Calculated properties

As2OS2 (P-1), orbitals: As O S by r²SCAN+rVV10 -> share of S p at the top of a free layer's filled states 49 %, share of As s at the bottom of a free layer's empty states 7 %, share of As p at the bottom of a free layer's empty states 50 %, share of O s at the bottom of a free layer's empty states 0.00 %, share of O p at the bottom of a free layer's empty states 0.00 %, share of S s at the bottom of a free layer's empty states 4 %